DFT results

According to r2SCAN meta-GGA, the nitrogen–silicon complex (N_O–Si_In) in c-indium sesquioxide (charge +3, C1 symmetry, local vibrational mode: the highest of 6, mainly a stretch of O-N) has a share of the mode's kinetic energy (on the defect's N) of 0.54, a share of the mode's kinetic energy (on an O 1.37 Å from the defect's N) of 0.44 and an angle of the motion from a ⟨111⟩ direction (for the defect's N) of 6 degrees.